NbRb3Se4 in I-42m
functional: DFT-PBE
E_f: -1.06 eV atom⁻¹

Pb6SSe5 in P2/m
functional: DFT-PBEsol
remark: doubtful: it includes the strain energy of another functional's geometry
E_f: -0.52 eV atom⁻¹

Al3NiRhRu in P4mm
functional: BLYP
remark: doubtful: it includes the strain energy of another functional's geometry
E_f: -0.78 eV atom⁻¹

Al2Ru in Fddd
functional: MACE-MPA-0 (machine-learned potential)
E_f: -0.67 eV atom⁻¹